First-principles data

We ran rev-vdW-DF2 on tetragonal Zn₄Sc₃La (P4/mmm, No. 123) and found that its DOS within ~0.4 eV of E_F is 0.949 states/eV per atom. When orthorhombic TiZrGe₄ (F222, No. 22) is calculated with r2SCAN meta-GGA, the DOS within ~0.4 eV of E_F is 0.345 states/eV per atom. When hexagonal WNb₂HfN₄ (P6̄m2, No. 187) is calculated with HSE06 hybrid DFT, the DOS within ~0.4 eV of E_F is 0.290 states/eV per atom. We ran TPSS on a lanthanum atom occupying a strontium lattice site (4-fold site) in tetragonal Sr₅Ge₃ (I4/mcm, No. 140) (La doping level: 10%) (remark: doubtful: the average over energy may be far from the value at the Fermi level itself, and can even change the other way) and found that its DOS within ~0.4 eV of E_F is 0.411 states/eV per atom. When a manganese atom occupying a nickel lattice site (site 3 of 3) in trigonal Ni₃Co₈Ir (P3m1, No. 156) (Mn doping level: 16.7%) is calculated with EV93, the DOS within ~0.4 eV of E_F is 1.045 states/eV per atom, the DOS spin polarization near E_F is -52.37 %, the cell spin magnetic moment is 34.83 μ_B and the highest spin moment of any atom is 2.945 μ_B. When a tungsten atom occupying a niobium lattice site (14-fold site) in tetragonal VNb₈ (I4/mmm, No. 139) (W doping level: 12.5%) is calculated with DFT-LDA, the DOS within ~0.4 eV of E_F is 1.294 states/eV per atom. When orthorhombic CoMgAs (Pnma, No. 62) is calculated with N12, the DOS within ~0.4 eV of E_F is 0.611 states/eV per atom. When trigonal Fe₆BSi₂ (P31m, No. 157) is calculated with HSE06 hybrid DFT, the DOS within ~0.4 eV of E_F is 0.271 states/eV per atom, the DOS spin polarization near E_F is -46.50 % and the highest spin moment of any atom is 2.687 μ_B. When Y4SnSbS2 (P2/m) is calculated with vdW-DF2, the DOS within ~0.4 eV of E_F is 0.364 states/eV per atom. We ran DFT (PBEsol) on a manganese atom occupying a titanium lattice site (next to 8 Ga and 4 Ti) in orthorhombic Ga₅Ti₃ (Pmmm, No. 47) (1-in-12 replacement) and found that its DOS within ~0.4 eV of E_F is 0.536 states/eV per atom, its DOS spin polarization near E_F is 4.82 %, its cell spin magnetic moment is 2.148 μ_B and its highest spin moment of any atom is 2.757 μ_B. We ran WC on trigonal NiAl (nickel monoaluminide) (P3m1, No. 156) and found that its DOS within ~0.4 eV of E_F is 0.668 states/eV per atom. We ran r2SCAN meta-GGA on a neutral Sr vacancy in SrZn3Ga (I4mm) (25-atom cell) and found that its DOS within ~0.4 eV of E_F is 0.415 states/eV per atom. We ran DFT (PBEsol) on a neutral palladium vacancy in tetragonal InAu₂Pd (P4/mmm, No. 123) (32 atoms/cell) and found that its DOS within ~0.4 eV of E_F is 0.386 states/eV per atom. We ran DFT (PBEsol) on monoclinic Zr₂Hf₃N₄ (C2/m, No. 12) and found that its DOS within ~0.4 eV of E_F is 0.386 states/eV per atom. When rhombohedral InAu₄Sc₂Mg (R3̄m, No. 166) is calculated with r2SCAN+SOC, the DOS within ~0.4 eV of E_F is 0.438 states/eV per atom. When a gallium atom occupying a copper lattice site (site 2 of 3) in eta2-CuAl (Ga doping level: 10%) is calculated with DFT-LDA, the DOS within ~0.4 eV of E_F is 0.239 states/eV per atom. We ran r2SCAN meta-GGA on a neutral ruthenium-on-tungsten antisite defect in tetragonal RuWTi₂ (P4/mmm, No. 123) (32 atoms/cell) and found that its DOS within ~0.4 eV of E_F is 0.721 states/eV per atom. We ran r2SCAN+rVV10 on monoclinic Al₆Co₅Ru (C2/m, No. 12) and found that its DOS within ~0.4 eV of E_F is 0.265 states/eV per atom. We ran TM on RuO2 (Pa-3) and found that its DOS within ~0.4 eV of E_F is 0.532 states/eV per atom. When a palladium atom occupying a gold lattice site in cubic AuRhNb₆ (Pm3̄, No. 200) (1-in-4 replacement) is calculated with r2SCAN meta-GGA, the DOS within ~0.4 eV of E_F is 0.964 states/eV per atom. When hexagonal Nb₂PN (P6₃/mmc, No. 194) is calculated with DFT (PBEsol), the DOS within ~0.4 eV of E_F is 0.548 states/eV per atom. We ran DFT (PBEsol) on a molybdenum atom occupying a platinum lattice site in cubic Cu₃Pt (Pm3̄m, No. 221) (1-in-8 replacement) and found that its DOS within ~0.4 eV of E_F is 0.541 states/eV per atom. We ran HISS on V substituting for Zr in ZrNi2Si2 (I4/mmm) (1 in 5) and found that its DOS within ~0.4 eV of E_F is 0.325 states/eV per atom, its DOS spin polarization near E_F is 3.30 %, its cell spin magnetic moment is 1.193 μ_B and its highest spin moment of any atom is 2.487 μ_B. When orthorhombic Rh₆Zr₅Sc (Cmmm, No. 65) is calculated with HSEsol, the DOS within ~0.4 eV of E_F is 0.730 states/eV per atom. When La2AuAl6Ge4 (R-3m) is calculated with r2SCAN+D3(BJ)-ATM, the DOS within ~0.4 eV of E_F is 0.269 states/eV per atom. We ran rev-vdW-DF2 on a tin atom occupying a germanium lattice site (site 2 of 3) in monoclinic SrBaGe₃ (C2/c, No. 15) (1-in-18 replacement) and found that its DOS within ~0.4 eV of E_F is 0.467 states/eV per atom. We ran HSE06 hybrid DFT on a titanium atom occupying a scandium lattice site in hexagonal ZnNi₃Sc₂ (P6₃/mmc, No. 194) (1-in-12 replacement) and found that its DOS within ~0.4 eV of E_F is 0.490 states/eV per atom. We ran DFT (PBEsol) on a neutral Zn-on-Cu antisite (14-fold site) in Cu3ZnAl2 (Imma) (24-atom cell) and found that its DOS within ~0.4 eV of E_F is 0.214 states/eV per atom. We ran r2SCAN meta-GGA on a platinum atom occupying a cobalt lattice site (site 10 of 10) in trigonal Cu₂Co₅ (P3m1, No. 156) (Pt doping level: 10%) and found that its DOS within ~0.4 eV of E_F is 0.652 states/eV per atom, its DOS spin polarization near E_F is -57.87 %, its cell spin magnetic moment is 15.74 μ_B and its highest spin moment of any atom is 1.837 μ_B. When rhombohedral RhOsSr₂O₆ (R3̄, No. 148) is calculated with WC, the DOS within ~0.4 eV of E_F is 0.383 states/eV per atom, the DOS spin polarization near E_F is 25.11 % and the highest spin moment of any atom is 1.506 μ_B. When a gold atom occupying an aluminum lattice site in AlTi₂C MAX phase (P6₃/mmc, No. 194) (1-in-8 replacement) is calculated with optB88-vdW, the DOS within ~0.4 eV of E_F is 0.502 states/eV per atom. When a palladium atom occupying a cobalt lattice site in orthorhombic Al₃Ag₄Co (Pmm2, No. 25) (1-in-4 replacement) is calculated with BEEF-vdW, the DOS within ~0.4 eV of E_F is 0.421 states/eV per atom.